DFT results

crystal, symmetry, system, functional, remark, result
SnNiHo, Pnma, -, DFT-r2SCAN, -, "electrons per atom (filled shells, Sn 5p) 3.1; band centre from the Fermi level (filled shells, Sn 5p) -2.76 eV"
AmCuTlSe3, Cmcm, -, r2SCAN+rVV10, -, mean Bader charge (Tl) 0.62 e; mean Bader charge (Cu) 0.37 e; mean Bader charge (Am) 1.60 e; mean Bader charge (Se) -0.87 e
Bi3Sn4, R-3m, -, r2SCAN+rVV10, "metallic, and in good metals electrons carry most of the heat", bulk over shear modulus 1.94; longitudinal sound speed 3.09 km/s; transverse sound speed 1.71 km/s; mean sound speed 1.90 km/s; Debye temperature 181 K; minimum lattice thermal conductivity 0.37 W/(m K)
CrMn5O12, C2/m, -, r2SCAN+U+rVV10, -, volume 10.4 Å³/atom
Sr2Ag2In3, C2/m, -, DFT-r2SCAN, -, mean Bader basin volume (Sr) 21.5 Å³; mean Bader basin volume (Ag) 27.1 Å³; mean Bader basin volume (In) 30.6 Å³
Np3AmO8, R-3m, -, DFT-r2SCAN, -, states at Fermi level with spin-orbit coupling 0.67 per eV per atom
La2Cu3Ga4Sn, P-4m2, -, DFT-r2SCAN, -, "electrons per atom (filled shells, Ga 4s) 1.2; band centre from the Fermi level (filled shells, Ga 4s) -6.40 eV; electrons per atom (filled shells, Ga 4p) 2.3; band centre from the Fermi level (filled shells, Ga 4p) -2.74 eV; electrons per atom (filled shells, Sn 5s) 1.2; band centre from the Fermi level (filled shells, Sn 5s) -8.18 eV"
C22H28F2O9, C2, -, r2SCAN+rVV10, -, formation energy -0.42 eV/atom
La3SbP2, Immm, recoil-free γ-ray resonance absorption by antimony-121, r2SCAN+rVV10, -, isomer shift against InSb (Sb) 0.91 mm/s; quadrupole coupling (Sb) 0.95 mm/s; field gradient Vzz (Sb) -2.16 ×10²¹ V/m²; field gradient's asymmetry (Sb) 0.66
BiEu2Rb2Sb, P4mm, -, r2SCAN+rVV10 shifted to the HSE06 gap, -, refractive index at long wavelengths 2.49; electronic permittivity 6.21; refractive index at 589 nm 2.27; birefringence at long wavelengths 0.151; birefringence at 589 nm 0.256; onset of direct absorption at 1 per μm 1.58 eV
TlNbO4, P2/c, -, DFT-r2SCAN, -, mean electron effective mass 0.97 m_e
SnIn2I2Cl2, Immm, -, r2SCAN+rVV10, -, distance to the next valence band 1.02 eV
BaAu2Zn9, I41/amd, -, DFT-r2SCAN, -, nearest neighbours (Au–Zn) 2.64 Å; nearest neighbours (Ba–Zn) 3.41 Å
Y8As3PS3, R-3m, -, DFT-r2SCAN, -, states at the Fermi level per eV per atom of its element (Y 4d) 0.70; states at the Fermi level per eV per atom of its element (As 4s) 0.003; states at the Fermi level per eV per atom of its element (As 4p) 0.10; states at the Fermi level per eV per atom of its element (P 3p) 0.042; states at the Fermi level per eV per atom of its element (S 3p) 0.072
Ga4IrCo3, I4/mmm, -, DFT-r2SCAN, -, interband ε2 (0.5 eV) 29; interband ε2 (0.75 eV) 20; interband ε2 (1 eV) 22; interband ε2 (1.25 eV) 25; interband ε2 (1.5 eV) 22; interband ε2 (2 eV) 16
CdCs4Sb2Cl12, R-3m, -, r2SCAN+rVV10, -, hole mass (in the ab plane) 1.3 m_e; hole mass (along c) 1.6 m_e
C7H4CdN4O3, P2_1/c, -, r2SCAN+rVV10 shifted to the HSE06 gap, -, refractive index at 589 nm (at 29° from a) 1.63; refractive index at 589 nm (along b) 1.88; refractive index at 589 nm (at 48° from c) 2.06
TaSr2KO5, Immm, -, r2SCAN shifted to the HSE06 gap, -, refractive index at 589 nm (along a) 1.89; refractive index at 589 nm (along b) 1.89; refractive index at 589 nm (along c) 1.96
Pd7MnTe2, I4/mmm, -, DFT-r2SCAN, "metallic, and in good metals electrons carry most of the heat", bulk over shear modulus 3.66; longitudinal sound speed 4.26 km/s; transverse sound speed 1.91 km/s; mean sound speed 2.15 km/s; Debye temperature 245 K; minimum lattice thermal conductivity 0.66 W/(m K)
NiNa2Cl5, P2_1/m, -, r2SCAN+U+rVV10 shifted to the HSE06 gap, -, calculated onset above band gap 0.05 eV; onset of direct absorption at 10 per μm 1.73 eV; direct absorption at 589 nm 15 per μm; efficiency of an ideal solar cell 0.5 μm thick by direct absorption 29.4 %
SnAg4La, F-43m, -, DFT-r2SCAN, -, nearest neighbours (Ag–Ag) 2.84 Å; nearest neighbours (Ag–Sn) 3.33 Å; nearest neighbours (La–Ag) 3.33 Å
Fe4CaRbAs4, P4/mmm, -, DFT-r2SCAN, -, resistivity times mean free path along worst axis 777 ×10⁻¹⁶ Ω m²
PtY2Te, R-3m, -, r2SCAN+rVV10, -, volume 26.7 Å³/atom
PtPdTeO6, P-31c, -, DFT-r2SCAN, -, Neel temperature 120 K; mean field temperature 141 K; Curie Weiss temperature -185 K; magnon bandwidth 45 meV; fastest magnon speed 31 km/s; slowest magnon speed 21 km/s